Simulation summary

Within DFT-LDA, the CuPt-ordered In0.5Ga0.5P(11-20) surface (thickness t = 6.1 Å) (remark: doubtful: it includes the strain energy of another functional's geometry) is found to have a surface energy of 0.87 J/m^2.
Within GGA-PBEsol, the monoclinic Pb3Se2SnTe2(100) surface (#12) (thickness t = 14.4 Å) is found to have a surface energy of 0.38 J/m^2.
Within revPBE+D3(BJ), the (11-20) face of rhombohedral sodium bismuth sulfide (NaBiS2) (#166) (thickness t = 8.1 Å) (remark: doubtful: it includes the strain energy of another functional's geometry) is found to have a surface energy of 0.74 J/m^2.
Within r²SCAN, the (010) surface of Ag2Ni3Sn2 (Cm) (6.0 Å film) is found to have a surface energy of 1.12 J/m^2.
Within DFT-LDA, the rhombohedral ordered Sc0.75In0.25N(11-20) surface (#166) (thickness t = 8.1 Å) (remark: doubtful: it includes the strain energy of another functional's geometry) is found to have a surface energy of 2.82 J/m^2.
the trigonal AlAsGaN(11-20) surface (#156) (thickness t = 3.6 Å) was studied in PET-OMat-S (machine-learned potential), where its surface energy equals 0.04 J/m^2.
the cubic MoNiTiW(110) surface (#216) (thickness t = 6.6 Å) was studied in GGA-PBE, where its surface energy equals 2.34 J/m^2.
the orthorhombic NiSi2Zr(100) surface (#31) (thickness t = 7.7 Å) was studied in GGA-PBE, where its surface energy equals 1.34 J/m^2.
the orthorhombic IrO4Ti(100) surface (#65) (thickness t = 12.7 Å) was studied in r2SCAN+D3(BJ)-ATM, where its surface energy equals 1.65 J/m^2.
the rutile germanium dioxide(100) surface (#136) (thickness t = 17.7 Å) was studied in PBE+D3(BJ) (remark: doubtful: it includes the strain energy of another functional's geometry), where its surface energy equals 1.14 J/m^2.
Within r²SCAN, the tetragonal ordered Sc0.5In0.5N(110) surface (#123) (thickness t = 4.5 Å) is found to have a surface energy of 1.08 J/m^2.
Within GGA-PBE, the (100) face of titanium dioxide(B) (thickness t = 17.6 Å) is found to have a surface energy of 0.73 J/m^2. In experiments on TiO2 (rutile, P42/mnm), the mean surface energy is 2.2 J/m² (calorimetry).
the orthorhombic HfSi6Ta2(001) surface (#21) (thickness t = 13.3 Å) was studied in PET-MAD-S 1.6 (machine-learned potential), where its surface energy equals 2.29 J/m^2.
Within GGA-PBE, the B1 rubidium chloride(001) surface (thickness t = 10.0 Å) is found to have a surface energy of 0.10 J/m^2.
the tetragonal double perovskite GaO6SbSr2(100) surface (thickness t = 5.5 Å) was studied in MACE-MPA-0+D3(BJ) (machine-learned potential), where its surface energy equals 1.24 J/m^2.
the t-zirconia(101) surface (thickness t = 11.8 Å) was studied in rigid-ion Morse (force field) (remark: doubtful: this method may have relaxed the cell to another structure than the given one), where its surface energy equals 1.58 J/m^2. As measured, ZrO2 (tetragonal, P42/nmc) has a mean surface energy of 0.9 J/m² (powder, nanostructure, surface enthalpy, nanocrystalline, area from XRD crystallite size, oxide melt solution calorimetry).
Within RPBE, the (11-20) surface of In2AlP2As (P3m1) (8.3 Å film) (remark: doubtful: it includes the strain energy of another functional's geometry) is found to have a surface energy of 0.46 J/m^2.
the zinc-blende indium bismuthide(110) surface (thickness t = 14.5 Å) was studied in r²SCAN (remark: doubtful: it includes the strain energy of another functional's geometry), where its surface energy equals 0.32 J/m^2.
Within r²SCAN, the pyrite-type osmium diselenide(001) surface (thickness t = 11.9 Å) (remark: doubtful: it includes the strain energy of another functional's geometry) is found to have a surface energy of 1.25 J/m^2.
Within GGA-PBEsol, the (110) surface of TaWMo2 (Fm-3m) (9.1 Å film) (remark: doubtful: it includes the strain energy of another functional's geometry) is found to have a surface energy of 3.19 J/m^2.
The (100) face of orthorhombic tellurium trioxide (TeO3) (#62) (thickness t = 10.6 Å) was studied in GGA-PBE, where its surface energy equals 1.12 J/m^2.
The (100) face of tetragonal sodium orthovanadate (Na3VO4) (#121) (thickness t = 10.0 Å) was studied in DFT-LDA (remark: doubtful: it includes the strain energy of another functional's geometry), where its surface energy equals 0.88 J/m^2.
Within GGA-PBEsol, the (010) surface of AgAu2 (Immm) (4.1 Å film) is found to have a surface energy of 1.19 J/m^2.
Within PET-OMat-S+D3(BJ) (machine-learned potential), the (110) surface of chalcopyrite AgInS2 (I-42d) (8.2 Å film) is found to have a surface energy of 0.56 J/m^2.